Simulation summary

r²SCAN+rVV10 predicts that a Fm-3m Rh(111)/P63/mmc SrIn2P2(0001) stack has a closest atomic contact across the interface of 2.55 Å and an interface dipole (ID) of 0.45 eV.